First-principles data

DFT-HSE06 predicts that Ta2RuNiSn2 [I-42d, no. 122] has a lattice parameter along the a axis of 6.058 Å, a c-axis lattice parameter of 12.08 Å, a crystal density of 11.37 g/cc, an average distance from each atom to its closest neighbor of 2.592 Å and an average distance d_avg from Ni to the 8 nearest atoms of 2.606 Å.
DFT-PBEsol gives FeCo5Al4 [P4/mmm, no. 123] a lattice parameter along the a axis of 2.823 Å, a c-axis lattice parameter of 14.09 Å, a crystal density of 6.777 g/cc, an average distance from each atom to its closest neighbor of 2.436 Å and a minimum distance between any two atoms of 2.410 Å.
DFT-r2SCAN predicts that SrTi4O8 [R-3m] has a lattice parameter along the a axis of 5.895 Å and a c-axis lattice parameter of 18.03 Å.
DFT-PBEsol predicts that Ru at the Co position (site 2 of 3) in RhCo7 [P-6m2, no. 187] (substituted fraction x = 1/21) has a lattice parameter along the a axis of 5.020 Å, a c-axis lattice parameter of 4.023 Å, an average of the 12 shortest interatomic distances from the doping site of 2.518 Å and a change in cell volume per atom of 0.828 %.
DFT-HSE06 predicts that ordered Ga0.4Al0.6As0.6Sb0.4 [I-4m2, no. 119] has a lattice parameter along the a axis of 5.871 Å, a lattice parameter b of 5.872 Å, a c-axis lattice parameter of 29.40 Å, a crystal density of 4.513 g/cc, an average distance from each atom to its closest neighbor of 2.530 Å and an average distance d_avg from Ga to the 4 nearest atoms of 2.494 Å.
DFT-r2SCAN gives W at the Nb position in Zr4NbAu3 [P4/mmm, no. 123] (substituted fraction x = 1/4) a lattice parameter along the a axis of 3.363 Å, a c-axis lattice parameter of 14.06 Å, an average of the 8 shortest interatomic distances from the doping site of 2.874 Å and a change in cell volume per atom of -0.429 %.
DFT-r2SCAN predicts that Ti6Al2N [Fm-3m] has a lattice parameter along the a axis of 8.161 Å.
DFT-r2SCAN predicts that Sr2Rh5Ge4 [Fmmm] has a lattice parameter along the a axis of 5.784 Å, a lattice parameter b of 10.11 Å and a c-axis lattice parameter of 14.22 Å.
DFT-r2SCAN gives Ir at the Zr position in ZrV2O7 [Pa-3, no. 205] (substituted fraction x = 1/4) a lattice parameter along the a axis of 8.822 Å, an average of the 6 shortest interatomic distances from the doping site of 1.942 Å and a change in cell volume per atom of -3.067 %.
DFT-r2SCAN predicts that Cd at the Al position (site 7 of 7) in Cu5Al11 [P4mm, no. 99] (with 9.09% cadmium) has a lattice parameter along the a axis of 3.903 Å, a c-axis lattice parameter of 15.46 Å, an average of the 12 shortest interatomic distances from the doping site of 2.832 Å and a change in cell volume per atom of 2.443 %.
r²SCAN+D3(BJ) predicts that Pt5S5Se4Te [P3m1] has a lattice parameter along the a axis of 3.669 Å and a c-axis lattice parameter of 25.79 Å.
r²SCAN+rVV10 gives BN [Fmm2, no. 42] a lattice parameter along the a axis of 2.504 Å, a lattice parameter b of 6.532 Å, a c-axis lattice parameter of 4.329 Å, a crystal density of 2.328 g/cc, an average distance from each atom to its closest neighbor of 1.444 Å and an average distance d_avg from N to the 3 nearest atoms of 1.444 Å. In the lab, BN (phase not stated) shows a density of 2.27 g/cm³ (theoretical full density, non-cubic form).
DFT-r2SCAN predicts that ZrPtAl [P-62c, no. 190] has a lattice parameter along the a axis of 7.124 Å and a c-axis lattice parameter of 7.258 Å.
DFT-PBEsol predicts that Hf23WO6 [C2, no. 5] has a lattice parameter along the a axis of 11.88 Å, a lattice parameter b of 11.03 Å and a c-axis lattice parameter of 8.102 Å.
DFT-HSE06 gives SrZrP2O8 [P-1, no. 2] a lattice parameter along the a axis of 5.141 Å, a lattice parameter b of 7.783 Å and a c-axis lattice parameter of 7.984 Å.
DFT-r2SCAN gives Bi at the Pb position in PbCdSe2 [P6_3mc, no. 186] (substituted fraction x = 1/8) a lattice parameter along the a axis of 4.233 Å, a c-axis lattice parameter of 15.72 Å, an average of the 3 shortest interatomic distances from the doping site of 2.774 Å and a change in cell volume per atom of -0.465 %.
DFT-r2SCAN gives P substituting for N (next to 3 Mg and 2 Ta) in Mg2TaN3 [C2/c] (1 in 24) a lattice parameter along the a axis of 9.593 Å, a lattice parameter b of 6.205 Å, a c-axis lattice parameter of 5.740 Å, an average of the 5 shortest interatomic distances from the doping site of 2.367 Å and a change in cell volume per atom of 2.880 %.
r²SCAN+D3(BJ) predicts that Te at the Se position in ZrSn2S4Se2 [C2/m, no. 12] (substituted fraction x = 1/12) has a lattice parameter along the a axis of 13.93 Å, a lattice parameter b of 3.723 Å, a c-axis lattice parameter of 8.764 Å, an average of the 3 shortest interatomic distances from the doping site of 2.869 Å and a change in cell volume per atom of 0.947 %.
DFT-r2SCAN predicts that Si at the Ga position in ordered In0.25Ga0.25Al0.5P [Pmm2, no. 25] (substituted fraction x = 1/4) has a lattice parameter along the a axis of 3.941 Å, a lattice parameter b of 7.868 Å, a c-axis lattice parameter of 5.542 Å, an average of the 4 shortest interatomic distances from the doping site of 2.291 Å and a change in cell volume per atom of -0.772 %.
DFT-r2SCAN gives ordered CaAuP0.5Sb0.5 [P3m1, no. 156] a lattice parameter along the a axis of 4.475 Å and a c-axis lattice parameter of 8.051 Å.
DFT-r2SCAN gives Ge at the Sn position (6-fold site) in PdNiAu2Sn4 [P2/m, no. 10] (substituted fraction x = 1/16) a lattice parameter along the a axis of 5.482 Å, a lattice parameter b of 4.134 Å, a c-axis lattice parameter of 7.148 Å, an average of the 6 shortest interatomic distances from the doping site of 2.647 Å and a change in cell volume per atom of -1.056 %.
DFT-PBEsol predicts that Ca at the Pt position in L10 CoPt (substituted fraction x = 1/16) has a lattice parameter along the a axis of 2.677 Å, a c-axis lattice parameter of 3.674 Å, an average of the 12 shortest interatomic distances from the doping site of 2.736 Å and a change in cell volume per atom of 1.649 %.
DFT-r2SCAN gives Cs2RuCl6 [Fm-3m, no. 225] a lattice parameter along the a axis of 10.29 Å.
DFT-HSE06 gives S at the Se position (next to 1 Al and 2 In) in CuIn4AlSe8 [P-42m, no. 111] (with 12.5% sulfur) a lattice parameter along the a axis of 5.819 Å, a c-axis lattice parameter of 11.30 Å, an average of the 3 shortest interatomic distances from the doping site of 2.461 Å and a change in cell volume per atom of -1.413 %.
DFT-HSE06 gives Ag2CdSiS3Te [Cm, no. 8] a lattice parameter along the a axis of 8.254 Å, a lattice parameter b of 7.976 Å, a c-axis lattice parameter of 7.173 Å, a crystal density of 4.910 g/cc, an average distance from each atom to its closest neighbor of 2.346 Å and a lattice parameter β (conventional cell) of 123.8 deg.
DFT-r2SCAN predicts that Sb at the Ta position in Ta2Co [I4/mcm, no. 140] (substituted fraction x = 1/16) has a lattice parameter along the a axis of 6.096 Å, a c-axis lattice parameter of 4.973 Å, an average of the 15 shortest interatomic distances from the doping site of 3.009 Å and a change in cell volume per atom of 0.704 %.
DFT-r2SCAN predicts that Ga at the Zn position in zincblende ZnTe (with 12.5% gallium) has a lattice parameter along the a axis of 6.165 Å, an average of the 4 shortest interatomic distances from the doping site of 2.756 Å and a change in cell volume per atom of 2.552 %.
DFT-HSE06 predicts that Cd3Se2Te [I-4m2, no. 119] has a lattice parameter along the a axis of 4.452 Å and a c-axis lattice parameter of 18.78 Å.
DFT-r2SCAN gives Cd substituting for In in Co3InN [Pm-3m] (1 in 7) a lattice parameter along the a axis of 3.822 Å, an average of the 12 shortest interatomic distances from the doping site of 2.722 Å and a change in cell volume per atom of 0.041 %.
DFT-r2SCAN gives TiNiGe [P4/nmm, no. 129] a lattice parameter along the a axis of 3.665 Å and a c-axis lattice parameter of 6.221 Å.
DFT-PBEsol predicts that Mn2RhGa [F-43m] (remark: not the ground state) has a lattice parameter along the a axis of 5.956 Å.
DFT-HSE06 predicts that Ta at the Y position in y-Y2Si2O7 (substituted fraction x = 1/8) has a lattice parameter along the a axis of 5.032 Å, a lattice parameter b of 8.023 Å, a c-axis lattice parameter of 7.310 Å, an average of the 7 shortest interatomic distances from the doping site of 2.264 Å and a change in cell volume per atom of -1.431 %.